Relaxed structures from a DFT study of Hf on Si's site near the interface of HfO2 on Si(001)

They can include metastable forms and reference structures, such as a clean host or a free molecule. Learned potentials proposed many of the starting structures, and made any amorphous part.

A periodic cell (H4Hf40O90Si103), relaxed in r2SCAN:
237
Lattice="10.8885 0 0 0 10.8885 0 -0.3885 -0.5417 31.6355" pbc="T T T"
O 1.342 9.351 0.134
O 1.187 4.131 0.259
Si 7.632 8.356 0.357
Si 0.163 10.469 0.383
Si 5.354 10.693 0.407
Si 2.404 3.057 0.52
Si 10.862 5.172 0.633
Si 7.452 3.175 0.7
Si 5.832 4.963 0.698
Si 2.393 8.211 0.665
Si 1.235 1.3 1.664
Si 9.328 9.442 1.652
Si 6.536 1.333 1.797
Si 9.303 4.007 1.911
Si 3.982 4.091 1.892
Si 1.127 6.739 1.933
Si 6.69 6.781 1.882
Si 3.926 9.487 1.867
Si 8.012 -0.042 3.034
Si 10.725 2.584 3.131
Si 2.55 0.002 3.166
Si 2.584 5.433 3.208
Si 5.278 8.11 3.217
Si 10.623 8.137 3.185
Si 5.219 2.644 3.255
Si 8.05 5.456 3.276
Si 9.348 1.242 4.484
Si 1.218 4.01 4.482
Si 6.628 4.048 4.549
Si 1.153 9.507 4.511
Si 6.671 9.532 4.477
Si 3.878 1.307 4.612
Si 3.877 6.785 4.581
Si 9.376 6.787 4.64
Si 7.992 2.609 5.833
Si 5.292 -0.054 5.905
Si 10.695 -0.054 5.918
Si 2.527 2.69 5.938
Si 5.224 5.393 5.898
Si 10.793 5.385 5.882
Si 2.511 8.152 5.915
Si 7.985 8.197 5.899
Si 9.505 3.85 7.098
Si 6.455 6.944 7.145
Si 1.179 1.31 7.283
Si 6.636 1.316 7.284
Si 3.898 4.044 7.311
Si 1.196 6.761 7.312
Si 3.885 9.515 7.268
Si 9.35 9.49 7.321
Hf 8.114 5.51 8.475
Si 2.555 -0.017 8.621
Si 7.993 -0.028 8.674
Si 5.269 2.672 8.662
Si 10.752 2.666 8.664
Si 2.563 5.417 8.687
Si 10.729 8.139 8.686
Si 5.21 8.181 8.664
Si 3.889 1.319 10.012
Si 9.361 1.35 10.02
Si 1.192 4.05 10.046
Si 6.608 4.056 10.027
Si 3.93 6.777 10.049
Si 1.226 9.516 9.994
Si 6.61 9.497 10.029
Si 9.477 6.849 10.212
Si -0.129 -0.002 11.347
Si 5.238 -0.027 11.39
Si 2.555 2.682 11.406
Si 8.025 2.752 11.361
Si 5.289 5.404 11.408
Si 7.944 8.132 11.419
Si 2.566 8.157 11.38
Si -0.099 5.409 11.481
Si 6.594 1.433 12.648
Si 9.357 9.53 12.631
Si 1.198 1.33 12.804
Si 3.931 4.044 12.759
Si 9.374 4.063 12.812
Si 6.624 6.733 12.828
Si 1.286 6.779 12.785
Si 3.892 9.493 12.799
Si 7.997 0.074 13.853
Si 10.695 8.156 13.977
Si 5.279 2.704 14.148
Si 2.549 -0.024 14.203
Si -0.118 2.733 14.189
Si 2.672 5.424 14.151
Si 8.003 5.375 14.222
Si 5.224 8.093 14.162
Si 6.69 9.603 15.171
Si 9.247 1.346 15.341
Si 9.475 6.772 15.427
Si 1.127 9.427 15.446
Si 1.316 4.098 15.543
Si 3.968 1.311 15.578
Si 6.601 4.03 15.625
Si 3.941 6.74 15.681
Si 8.116 8.345 16.448
Si 10.331 -0.281 16.571
Si 0.343 5.874 16.737
Si 1.988 7.629 16.683
Si 5.558 -0.008 16.765
Si 7.683 2.309 16.823
Si 2.919 2.969 16.91
Si 5.155 5.21 17.126
O 9.185 9.49 17.21
O 6.637 1.116 17.349
O 6.98 7.648 17.338
O 4.039 4.024 17.59
O 10.591 0.431 18.034
H 8.364 2.861 18.019
O 5.004 9.894 17.971
H 2.151 8.063 18.088
O -0.011 5.428 18.248
O 2.363 2.328 18.308
O 5.748 5.756 18.554
Hf 5.976 8.003 19.045
Hf 9.228 10.235 19.316
O 7.718 8.985 19.409
Hf 0.993 1.402 19.47
O 1.671 10.297 19.544
O 3.909 7.889 19.579
Hf 3.674 9.999 19.708
O 10.573 2.844 19.788
O 8.573 6.153 19.847
O 8.084 0.904 19.885
O 4.326 1.062 19.935
O 5.972 3.014 20.031
Hf 10.111 4.863 19.982
Hf 3.938 3.17 20.201
O 10.117 8.745 20.305
Hf 6.828 4.959 20.446
O 2.479 4.558 20.485
O 5.49 9.728 20.622
O 8.501 3.778 20.664
O 10.485 0.381 20.79
Hf 6.244 0.902 20.772
O 6.518 7.135 20.758
O 2.084 1.969 21.077
O 4.814 5.062 21.054
Hf 3.335 6.618 21.137
Hf 8.387 7.853 21.175
Hf 9.207 2.012 21.388
O 0.352 5.282 21.55
Hf 0.859 9.582 21.479
O 1.521 7.649 21.578
O 2.951 10.071 21.638
O 7.631 9.9 21.883
O 7.306 1.945 22.184
O 4.047 2.883 22.238
Hf 1.666 3.813 22.288
O 4.418 7.671 22.329
O 9.142 6.35 22.414
O 6.901 4.944 22.496
O 5.245 0.472 22.644
O -0.223 2.832 22.561
Hf 3.201 0.872 22.744
Hf 5.703 9.113 22.748
O 3.036 5.439 22.933
O 10.185 8.74 22.851
Hf 0.164 6.771 23.002
Hf 5.017 4.532 23.221
O 7.421 7.968 23.247
O 1.073 -0.242 23.264
O 9.222 0.779 23.398
O 2.043 2.263 23.686
Hf 8.624 9.764 23.717
Hf 7.84 6.013 24.015
Hf 0.211 1.486 24.089
Hf 6.785 1.491 24.094
O 0.868 5.047 24.062
O 1.641 7.736 24.343
O 5.985 3.25 24.405
O 6.679 10.358 24.428
O 3.303 -0.244 24.492
O 5.73 5.998 24.509
O 4.969 8.597 24.748
O 9.938 6.662 24.838
Hf 2.621 6 24.95
O 3.667 4.247 25.088
O 8.551 4.423 25.211
Hf 1.66 9.584 25.264
O 0.256 2.867 25.541
O 5.133 1.337 25.591
O 8.866 9.622 25.706
O 0.727 0.406 25.795
O 7.999 1.516 25.764
Hf 10.522 4.811 25.767
O 7.656 7.048 25.839
Hf 4.784 10.278 25.893
Hf 5.679 7.262 26.089
Hf 4.389 2.999 26.4
O 1.417 5.668 26.55
O 3.666 6.841 26.486
Hf 9.412 7.776 26.57
O 0.351 8.715 26.727
Hf 7.804 3.29 26.843
O 3.055 9.493 26.784
O 5.946 4.189 26.891
O 6.232 9.202 27.047
Hf 8.014 -0.133 27.311
O 2.516 2.698 27.337
Hf 0.485 1.831 27.358
O 9.78 3.386 27.356
O 9.898 5.997 27.508
O 4.499 0.325 27.937
O 9.823 0.503 27.862
O 7.098 1.701 28.016
Hf 2.348 6.678 28.121
O 6.123 6.734 28.098
O 8.902 8.903 28.214
O 1.439 0.226 28.547
O 7.832 4.326 28.735
O 3.685 5.29 28.669
Hf -0.065 9.726 28.683
O 4.741 2.954 28.764
Hf 3.125 9.936 28.808
Hf 5.868 4.894 28.872
Hf 10.101 4.63 29.014
O 1.641 8.47 28.998
O 0.54 2.982 29.087
Hf 2.516 3.624 29.148
O 6.936 -0.446 29.191
O 1.21 5.375 29.184
O 4.368 8.425 29.222
Hf 6.353 8.478 29.167
Hf 5.64 1.167 29.274
O 7.472 7.331 30.465
O 10.208 10.247 30.508
O 4.413 -0.055 30.628
O 2.779 2.415 30.724
O 5.358 4.875 30.786
H 7.287 2.303 30.857
O 9.757 5.105 30.906
H 2.664 6.99 31.15
O 6.081 8.999 31.56

A periodic cell (H4Hf40O90Si103), relaxed in r2SCAN:
237
Lattice="10.8885 0 0 0 10.8885 0 -0.3885 -0.5417 31.6355" pbc="T T T"
O 1.402 9.4 0.133
O 1.251 4.181 0.275
Si 7.684 8.418 0.377
Si 0.209 10.504 0.384
Si 5.412 10.754 0.438
Si 2.456 3.093 0.54
Si 0.029 5.214 0.645
Si 7.517 3.227 0.702
Si 5.892 5.007 0.701
Si 2.451 8.259 0.667
Si 1.278 1.337 1.67
Si 9.382 9.503 1.678
Si 6.598 1.403 1.822
Si 4.056 4.13 1.903
Si 9.358 4.054 1.927
Si 1.197 6.784 1.943
Si 6.744 6.827 1.889
Si 3.978 9.532 1.878
Si 8.077 0.047 3.059
Si 10.786 2.634 3.143
Si 2.596 0.043 3.172
Si 2.676 5.482 3.222
Si 5.339 8.164 3.226
Si 10.682 8.179 3.184
Si 5.284 2.699 3.295
Si 8.102 5.504 3.287
Si 9.413 1.323 4.531
Si 1.302 4.049 4.473
Si 1.201 9.545 4.513
Si 6.72 9.61 4.467
Si 3.925 1.348 4.621
Si 6.698 4.11 4.601
Si 3.963 6.84 4.618
Si 9.434 6.833 4.638
Si 0.002 5.443 5.84
Si 5.338 0 5.92
Si 10.746 -0.018 5.927
Si 8.093 2.713 5.922
Si 2.556 8.191 5.922
Si 8.058 8.291 5.852
Si 2.587 2.727 5.955
Si 5.326 5.478 5.98
Si 9.684 3.981 7.172
Si 6.595 7.119 7.201
Si 1.231 1.325 7.287
Si 6.682 1.369 7.316
Si 3.957 4.079 7.345
Si 1.236 6.798 7.31
Si 9.397 9.523 7.322
Si 3.916 9.552 7.271
Hf 7.56 4.98 8.104
Si 2.532 -0.057 8.634
Si 8.002 -0.034 8.681
Si -0.094 2.633 8.683
Si 5.28 2.674 8.729
Si 2.564 5.418 8.693
Si 10.635 8.036 8.671
Si 5.196 8.207 8.682
Si 9.137 6.524 9.809
Si 3.864 1.285 10.028
Si 9.365 1.332 10.025
Si 1.161 9.438 9.969
Si 6.608 9.49 10.042
Si 1.19 4.039 10.055
Si 3.924 6.767 10.053
Si 6.578 4.005 10.223
Si 10.739 -0.057 11.339
Si 10.628 5.395 11.325
Si 7.939 7.985 11.279
Si 5.214 -0.06 11.401
Si 2.53 2.653 11.414
Si 8.024 2.664 11.43
Si 2.524 8.123 11.37
Si 5.218 5.39 11.472
Si 9.317 9.414 12.543
Si 6.565 1.364 12.683
Si 1.175 6.719 12.688
Si 1.173 1.286 12.795
Si 3.878 3.999 12.789
Si 9.364 4.037 12.803
Si 6.611 6.716 12.815
Si 3.856 9.452 12.793
Si 7.968 -0.049 13.814
Si 10.66 8.111 13.943
Si 2.566 5.38 14.112
Si 2.524 -0.061 14.198
Si -0.146 2.689 14.175
Si 5.255 2.668 14.163
Si 7.977 5.342 14.208
Si 5.192 8.052 14.15
Si 6.655 9.543 15.178
Si 9.215 1.265 15.284
Si 9.449 6.737 15.412
Si 1.092 9.382 15.419
Si 1.268 4.053 15.548
Si 3.939 1.271 15.58
Si 6.585 3.999 15.624
Si 3.883 6.686 15.635
Si 8.097 8.302 16.449
Si 10.309 10.569 16.557
Si 0.308 5.841 16.732
Si 1.956 7.591 16.663
Si 5.536 -0.043 16.759
Si 7.673 2.253 16.782
Si 2.89 2.934 16.902
Si 5.119 5.178 17.111
O 9.162 9.455 17.206
O 6.62 1.079 17.336
O 6.973 7.6 17.352
O 4.012 3.987 17.581
O 10.57 0.405 18.017
H 8.399 2.782 17.962
O 4.986 9.863 17.973
H 2.133 8.039 18.063
O -0.046 5.415 18.248
O 2.336 2.301 18.305
O 5.697 5.737 18.541
Hf 5.947 7.984 19.035
Hf 9.203 10.216 19.304
O 7.687 8.974 19.406
Hf 0.966 1.381 19.463
O 1.647 10.278 19.544
O 3.88 7.875 19.577
Hf 3.65 9.984 19.706
O 10.55 2.828 19.787
O 8.546 6.138 19.848
O 8.063 0.887 19.88
O 4.306 1.045 19.932
O 5.948 3 20.025
Hf 10.085 4.848 19.982
Hf 3.915 3.153 20.193
O 10.088 8.731 20.302
Hf 6.801 4.944 20.438
O 2.458 4.544 20.48
O 5.461 9.712 20.626
O 8.475 3.762 20.655
O 6.489 7.119 20.749
O 10.461 0.364 20.785
Hf 6.225 0.882 20.769
O 2.062 1.954 21.07
O 4.791 5.048 21.052
Hf 3.313 6.604 21.132
Hf 8.358 7.838 21.167
Hf 9.186 1.998 21.38
O 0.33 5.27 21.547
Hf 0.835 9.57 21.477
O 1.499 7.637 21.575
O 2.927 10.06 21.638
O 7.6 9.896 21.883
O 7.285 1.935 22.177
O 4.026 2.871 22.235
Hf 1.644 3.8 22.282
O 4.394 7.659 22.328
O 9.121 6.342 22.412
O 6.881 4.939 22.489
O 5.225 0.462 22.643
O -0.244 2.818 22.558
Hf 3.182 0.864 22.738
Hf 5.676 9.104 22.746
O 10.164 8.731 22.847
O 3.017 5.426 22.929
Hf 0.143 6.762 22.997
Hf 4.999 4.522 23.216
O 7.398 7.96 23.241
O 1.051 -0.257 23.269
O 9.201 0.768 23.392
O 2.021 2.251 23.681
Hf 8.603 9.753 23.709
Hf 7.818 6.006 24.011
Hf 0.19 1.475 24.089
Hf 6.772 1.488 24.089
O 0.85 5.039 24.058
O 1.625 7.729 24.341
O 5.979 3.25 24.4
O 6.66 10.356 24.434
O 3.291 -0.251 24.491
O 5.709 5.994 24.508
O 4.953 8.59 24.75
O 9.923 6.658 24.836
Hf 2.608 5.992 24.941
O 3.652 4.237 25.086
O 8.538 4.42 25.203
Hf 1.651 9.58 25.258
O 0.239 2.86 25.538
O 5.121 1.34 25.586
O 8.861 9.62 25.698
O 0.721 0.401 25.798
O 7.992 1.52 25.756
Hf 10.505 4.805 25.762
O 7.64 7.043 25.838
Hf 4.784 10.278 25.886
Hf 5.663 7.258 26.091
Hf 4.379 2.999 26.404
O 1.4 5.655 26.538
O 3.65 6.83 26.485
Hf 9.399 7.775 26.565
O 0.344 8.705 26.73
Hf 7.791 3.297 26.839
O 3.056 9.485 26.783
O 5.934 4.203 26.882
O 6.23 9.21 27.042
Hf 8.007 -0.12 27.297
O 2.503 2.701 27.342
Hf 0.478 1.832 27.36
O 9.768 3.385 27.355
O 9.887 5.997 27.507
O 4.489 0.338 27.934
O 9.818 0.5 27.86
O 7.093 1.716 28.006
Hf 2.311 6.665 28.104
O 6.11 6.751 28.111
O 8.889 8.902 28.211
O 1.434 0.224 28.547
O 7.822 4.341 28.734
O 3.664 5.302 28.682
Hf -0.071 9.726 28.678
O 4.733 2.969 28.757
Hf 3.124 9.929 28.791
Hf 5.85 4.906 28.866
Hf 10.078 4.629 29.017
O 1.649 8.462 28.988
O 0.524 2.979 29.095
O 6.945 -0.421 29.177
Hf 2.499 3.629 29.153
O 1.188 5.372 29.177
Hf 6.393 8.499 29.17
Hf 5.63 1.179 29.269
O 4.416 8.495 29.277
O 7.521 7.388 30.487
O 10.227 10.249 30.51
O 4.472 0.017 30.671
O 2.804 2.438 30.731
O 5.388 4.908 30.787
H 7.356 2.34 30.867
O 9.792 5.12 30.919
H 2.718 7.034 31.152
O 6.142 9.063 31.596

A periodic cell (H4Hf40O90Si103, charge +1, net moment 1 μB), relaxed in r2SCAN:
237
Lattice="10.8885 0 0 0 10.8885 0 -0.3885 -0.5417 31.6355" pbc="T T T"
O 6.561 9.631 0.002
O 1.416 9.405 0.138
O 1.253 4.183 0.295
Si 7.694 8.428 0.382
Si 0.215 10.5 0.38
Si 2.457 3.092 0.54
Si 5.444 10.78 0.462
Si 0.03 5.218 0.643
Si 7.529 3.225 0.716
Si 5.901 5.002 0.701
Si 2.466 8.264 0.665
Si 1.281 1.336 1.668
Si 9.396 9.5 1.688
Si 6.618 1.411 1.859
Si 4.062 4.124 1.906
Si 9.364 4.06 1.935
Si 1.204 6.79 1.939
Si 6.751 6.829 1.886
Si 3.991 9.543 1.874
Si 8.094 0.04 3.078
Si 10.794 2.636 3.142
Si 2.601 0.044 3.172
Si 2.678 5.482 3.219
Si 5.346 8.167 3.221
Si 10.693 8.18 3.192
Si 5.287 2.704 3.31
Si 8.105 5.508 3.291
Si 9.432 1.323 4.533
Si 1.306 4.047 4.474
Si 1.21 9.549 4.515
Si 6.724 9.602 4.477
Si 3.927 1.347 4.622
Si 6.703 4.117 4.605
Si 3.967 6.848 4.607
Si 9.437 6.833 4.641
Si 5.344 0 5.923
Si 10.754 -0.018 5.935
Si 8.085 2.703 5.924
Si 0.004 5.447 5.856
Si 2.564 8.192 5.924
Si 8.063 8.28 5.878
Si 2.591 2.73 5.958
Si 5.318 5.471 5.981
Si 9.726 3.913 7.149
Si 6.529 7.143 7.189
Si 1.241 1.326 7.286
Si 6.683 1.365 7.321
Si 3.955 4.079 7.349
Si 1.246 6.803 7.314
Si 9.403 9.529 7.329
Si 3.919 9.559 7.268
Hf 7.615 5.019 8.059
Si 2.542 -0.049 8.652
Si 8.008 -0.03 8.688
Si -0.077 2.624 8.719
Si 5.288 2.682 8.727
Si 2.569 5.423 8.699
Si 10.655 8.052 8.674
Si 5.186 8.224 8.716
Si 9.16 6.54 9.796
Si 3.875 1.296 10.031
Si 9.368 1.327 10.038
Si 1.171 9.447 9.98
Si 1.204 4.046 10.064
Si 3.92 6.771 10.066
Si 6.616 9.501 10.052
Si 6.603 4.033 10.18
Si 10.633 5.401 11.334
Si 7.946 7.988 11.286
Si 5.22 -0.052 11.414
Si 10.746 -0.053 11.352
Si 2.54 2.657 11.427
Si 8.026 2.685 11.418
Si 2.527 8.13 11.382
Si 5.237 5.394 11.461
Si 9.325 9.415 12.547
Si 6.571 1.381 12.677
Si 1.178 6.726 12.693
Si 1.178 1.291 12.801
Si 3.896 4.006 12.783
Si 9.365 4.045 12.802
Si 6.619 6.718 12.814
Si 3.86 9.459 12.797
Si 7.972 -0.037 13.813
Si 10.663 8.114 13.955
Si 2.577 5.385 14.11
Si 2.527 -0.057 14.206
Si -0.144 2.696 14.177
Si 5.264 2.676 14.168
Si 7.979 5.344 14.215
Si 5.198 8.058 14.152
Si 6.653 9.557 15.171
Si 9.217 1.274 15.285
Si 9.447 6.742 15.415
Si 1.096 9.387 15.425
Si 1.27 4.061 15.539
Si 3.942 1.28 15.575
Si 6.588 4.004 15.63
Si 3.887 6.693 15.632
Si 8.089 8.311 16.454
Si 10.307 10.573 16.56
Si 0.31 5.847 16.735
Si 1.961 7.597 16.666
Si 5.533 -0.036 16.763
Si 7.676 2.258 16.79
Si 2.887 2.939 16.901
Si 5.118 5.184 17.113
O 9.158 9.459 17.198
O 6.621 1.083 17.33
O 6.955 7.611 17.339
O 4.007 3.996 17.564
O 10.564 0.408 18.015
H 8.404 2.784 17.969
O 4.977 9.867 17.963
H 2.146 8.037 18.066
O -0.042 5.408 18.243
O 2.328 2.298 18.292
O 5.693 5.742 18.538
Hf 5.942 7.983 19.044
Hf 9.201 10.217 19.306
O 7.688 8.971 19.398
Hf 0.965 1.382 19.468
O 1.64 10.275 19.536
O 3.875 7.871 19.572
Hf 3.643 9.982 19.706
O 10.547 2.826 19.782
O 8.543 6.135 19.838
O 8.06 0.887 19.875
O 4.307 1.041 19.928
O 5.949 2.999 20.016
Hf 10.08 4.845 19.981
Hf 3.92 3.149 20.209
O 10.088 8.726 20.293
Hf 6.801 4.939 20.442
O 2.457 4.537 20.479
O 5.459 9.701 20.614
O 8.474 3.761 20.659
O 10.458 0.361 20.782
Hf 6.224 0.87 20.768
O 6.489 7.116 20.751
O 2.063 1.95 21.069
O 4.789 5.042 21.052
Hf 3.306 6.596 21.13
Hf 8.361 7.835 21.165
Hf 9.181 1.994 21.381
O 0.327 5.266 21.542
Hf 0.829 9.563 21.474
O 1.494 7.632 21.571
O 2.92 10.057 21.633
O 7.594 9.894 21.876
O 7.277 1.931 22.172
O 4.032 2.86 22.24
Hf 1.636 3.795 22.281
O 4.387 7.654 22.321
O 9.114 6.335 22.404
O 6.878 4.933 22.489
O 5.221 0.448 22.638
O -0.248 2.813 22.555
Hf 3.179 0.856 22.74
Hf 5.672 9.093 22.742
O 10.152 8.724 22.836
O 3.012 5.419 22.926
Hf 0.136 6.755 22.994
Hf 4.997 4.517 23.219
O 7.396 7.959 23.24
O 1.042 -0.27 23.27
O 9.194 0.765 23.386
O 2.015 2.244 23.678
Hf 8.596 9.75 23.706
Hf 7.811 6.003 24.008
Hf 0.184 1.468 24.087
Hf 6.767 1.487 24.084
O 0.842 5.032 24.052
O 1.615 7.72 24.337
O 5.987 3.251 24.404
O 6.652 10.353 24.437
O 3.283 -0.26 24.488
O 5.701 5.992 24.503
O 4.948 8.582 24.742
O 9.912 6.653 24.83
Hf 2.601 5.983 24.934
O 3.647 4.228 25.08
O 8.53 4.416 25.195
Hf 1.64 9.572 25.247
O 0.229 2.852 25.535
O 5.109 1.339 25.572
O 7.988 1.517 25.749
O 8.858 9.614 25.693
O 0.715 0.394 25.796
Hf 10.494 4.795 25.755
O 7.629 7.033 25.841
Hf 4.787 10.274 25.871
Hf 5.651 7.251 26.09
Hf 4.366 2.991 26.403
O 1.389 5.637 26.529
O 3.638 6.817 26.484
Hf 9.389 7.767 26.56
O 0.338 8.697 26.729
Hf 7.775 3.298 26.828
O 3.055 9.464 26.768
O 5.917 4.205 26.88
O 6.221 9.204 27.036
Hf 8.001 -0.116 27.286
O 2.489 2.697 27.338
Hf 0.467 1.826 27.356
O 9.753 3.378 27.35
O 9.88 5.989 27.502
O 4.477 0.337 27.922
O 9.811 0.49 27.859
O 7.087 1.72 27.995
Hf 2.281 6.646 28.092
O 6.086 6.754 28.116
O 8.878 8.893 28.208
O 1.424 0.214 28.544
O 7.808 4.344 28.729
O 3.645 5.302 28.69
Hf -0.083 9.716 28.671
O 4.717 2.968 28.752
Hf 3.109 9.914 28.75
Hf 5.834 4.904 28.86
Hf 10.058 4.619 29.011
O 1.645 8.446 28.98
O 0.509 2.969 29.095
Hf 2.485 3.622 29.149
O 6.946 -0.416 29.163
O 1.168 5.359 29.176
Hf 6.404 8.506 29.16
Hf 5.619 1.177 29.254
O 4.438 8.549 29.323
O 7.523 7.399 30.495
O 10.221 10.235 30.512
O 4.529 0.082 30.719
O 2.794 2.437 30.732
O 5.388 4.896 30.79
H 7.377 2.325 30.89
O 9.784 5.111 30.921
H 2.732 7.032 31.155

A periodic cell (H4Hf40O90Si103, charge +1, net moment 1 μB), relaxed in r2SCAN:
237
Lattice="10.8885 0 0 0 10.8885 0 -0.3885 -0.5417 31.6355" pbc="T T T"
O 1.39 9.309 0.162
O 1.238 4.104 0.274
Si 7.675 8.323 0.354
Si 0.208 10.427 0.39
Si 5.416 10.677 0.43
Si 2.452 3.026 0.514
Si 7.512 3.111 0.731
Si 5.892 4.905 0.708
Si 0.036 5.153 0.652
Si 2.452 8.177 0.68
Si 1.285 1.264 1.655
Si 9.377 9.396 1.66
Si 6.599 1.272 1.857
Si 4.041 4.039 1.895
Si 9.354 3.984 1.915
Si 6.739 6.739 1.882
Si 3.99 9.451 1.882
Si 1.22 6.698 1.974
Si 10.776 2.553 3.115
Si 8.059 10.746 3.097
Si 2.598 -0.031 3.161
Si 5.336 8.061 3.236
Si 10.684 8.102 3.184
Si 5.263 2.6 3.271
Si 2.703 5.396 3.252
Si 8.097 5.423 3.287
Si 9.402 1.205 4.467
Si 1.287 3.968 4.454
Si 1.212 9.474 4.508
Si 3.924 1.255 4.618
Si 6.653 4.024 4.556
Si 9.423 6.774 4.638
Si 6.729 9.4 4.574
Si 4.011 6.738 4.665
Si 8.011 2.559 5.796
Si -0.002 5.389 5.818
Si 10.729 -0.089 5.899
Si 2.571 2.66 5.921
Si 2.582 8.122 5.911
Si 5.335 10.775 5.91
Si 5.401 5.378 6.044
Si 8.018 8.015 6.05
Si 9.452 3.964 6.942
Si 1.207 1.285 7.241
Si 6.648 1.298 7.271
Si 3.906 4.04 7.291
Si 1.229 6.763 7.291
Si 3.986 9.421 7.282
Si 9.361 9.486 7.299
Si 6.888 6.509 7.551
Si 2.589 -0.065 8.604
Si 5.204 2.61 8.623
Si 10.732 2.691 8.574
Si 5.367 8.02 8.649
Si 10.774 8.183 8.637
Si 7.989 -0.04 8.664
Si 2.571 5.421 8.675
Hf 8.686 4.722 9.24
Si 3.826 1.32 10.005
Si 9.322 1.405 9.972
Si 1.13 4.093 10.003
Si 6.36 4.093 9.982
Si 3.909 6.81 10.041
Si 6.574 9.509 10.019
Si 1.21 9.555 9.981
Si 9.379 7.014 10.079
Si 10.731 0.05 11.326
Si 7.963 2.804 11.335
Si 5.19 -0.012 11.371
Si 2.485 2.707 11.386
Si 10.697 5.496 11.416
Si 2.539 8.197 11.362
Si 7.901 8.188 11.438
Si 5.196 5.446 11.458
Si 6.526 1.473 12.616
Si 9.324 9.591 12.619
Si 1.225 6.833 12.742
Si 1.154 1.363 12.799
Si 3.842 4.066 12.762
Si 9.323 4.12 12.784
Si 6.59 6.766 12.827
Si 3.854 9.521 12.796
Si 7.957 0.134 13.835
Si 10.653 8.204 13.965
Si 5.224 2.741 14.134
Si 2.591 5.46 14.136
Si 2.51 0.007 14.196
Si -0.164 2.774 14.17
Si 7.961 5.414 14.222
Si 5.185 8.128 14.16
Si 6.647 9.652 15.149
Si 9.204 1.394 15.335
Si 9.436 6.814 15.418
Si 1.088 9.461 15.439
Si 1.255 4.136 15.537
Si 3.93 1.342 15.562
Si 6.553 4.064 15.609
Si 3.887 6.773 15.66
Si 8.072 8.391 16.436
Si 10.292 -0.242 16.566
Si 0.297 5.912 16.743
Si 1.948 7.666 16.682
Si 5.516 0.025 16.76
Si 7.636 2.349 16.82
Si 2.873 2.996 16.895
Si 5.107 5.245 17.113
O 9.143 9.529 17.189
O 6.595 1.152 17.332
O 6.926 7.693 17.306
O 3.99 4.058 17.55
O 10.563 0.452 18.027
H 8.313 2.907 18.015
O 4.965 9.923 17.952
H 2.132 8.101 18.083
O -0.046 5.453 18.247
O 2.321 2.334 18.276
O 5.71 5.782 18.533
Hf 5.956 8.017 19.053
Hf 9.212 10.245 19.32
O 7.711 8.983 19.395
Hf 0.98 1.415 19.476
O 1.652 10.309 19.536
O 3.89 7.902 19.573
Hf 3.655 10.014 19.707
O 10.556 2.855 19.785
O 8.551 6.154 19.84
O 8.066 0.913 19.879
O 4.314 1.074 19.931
O 5.964 3.026 20.023
Hf 10.093 4.871 19.992
Hf 3.932 3.18 20.227
O 10.105 8.751 20.3
O 2.471 4.567 20.486
Hf 6.818 4.963 20.455
O 5.483 9.733 20.604
O 8.491 3.785 20.676
O 10.47 0.389 20.788
Hf 6.23 0.907 20.773
O 6.504 7.141 20.756
O 2.076 1.982 21.073
O 4.806 5.067 21.058
Hf 3.323 6.625 21.139
Hf 8.378 7.859 21.175
Hf 9.194 2.016 21.395
Hf 0.845 9.586 21.479
O 0.344 5.287 21.551
O 1.512 7.655 21.576
O 2.936 10.079 21.632
O 7.629 9.895 21.873
O 7.292 1.947 22.186
O 4.045 2.882 22.247
Hf 1.653 3.82 22.294
O 4.406 7.683 22.326
O 9.135 6.354 22.408
O 6.895 4.945 22.5
O 5.234 0.464 22.64
O -0.234 2.835 22.563
Hf 5.698 9.115 22.749
Hf 3.19 0.869 22.753
O 10.18 8.743 22.847
O 3.03 5.446 22.933
Hf 0.158 6.776 23.004
Hf 5.01 4.538 23.231
O 7.418 7.97 23.247
O 1.068 -0.238 23.264
O 9.212 0.782 23.396
O 2.033 2.266 23.684
Hf 8.618 9.764 23.719
Hf 7.84 6.013 24.019
Hf 0.202 1.487 24.094
Hf 6.787 1.494 24.104
O 0.864 5.049 24.063
O 1.635 7.74 24.344
O 5.97 3.249 24.413
O 6.678 10.361 24.423
O 3.301 -0.242 24.498
O 5.732 6.001 24.511
O 4.971 8.597 24.748
O 9.934 6.662 24.837
Hf 2.618 6.005 24.952
O 3.667 4.255 25.088
O 8.552 4.422 25.214
Hf 1.659 9.585 25.267
O 0.255 2.866 25.544
O 5.143 1.333 25.601
O 8.871 9.621 25.706
O 0.725 0.405 25.797
O 8.004 1.52 25.767
Hf 10.522 4.809 25.771
O 7.656 7.046 25.842
Hf 4.79 10.275 25.897
Hf 5.68 7.262 26.095
Hf 4.404 3.005 26.395
O 1.417 5.665 26.55
O 3.668 6.836 26.491
Hf 9.411 7.773 26.573
O 0.354 8.712 26.733
O 3.061 9.486 26.787
Hf 7.817 3.291 26.857
O 5.961 4.196 26.893
O 6.237 9.201 27.046
Hf 8.023 -0.128 27.315
O 2.523 2.699 27.333
Hf 0.495 1.831 27.364
O 9.793 3.388 27.365
O 9.903 5.997 27.515
O 4.506 0.318 27.946
O 9.832 0.5 27.872
O 7.112 1.704 28.025
Hf 2.347 6.665 28.123
O 6.125 6.735 28.104
O 8.902 8.9 28.217
O 1.449 0.219 28.549
O 4.748 2.952 28.747
O 7.845 4.327 28.75
O 3.695 5.292 28.69
Hf -0.054 9.719 28.675
Hf 3.135 9.924 28.803
Hf 5.877 4.892 28.875
Hf 10.109 4.629 29.026
O 1.658 8.457 28.999
O 0.551 2.975 29.097
Hf 2.53 3.616 29.147
O 6.95 -0.443 29.188
O 1.218 5.365 29.185
Hf 6.386 8.476 29.17
Hf 5.646 1.165 29.277
O 4.405 8.452 29.256
O 7.5 7.305 30.461
O 10.245 10.198 30.519
O 4.478 -0.036 30.676
O 2.815 2.394 30.715
O 5.401 4.812 30.798
H 7.342 2.217 30.895
O 9.816 5.105 30.935
H 2.715 6.956 31.16
O 6.141 8.985 31.578
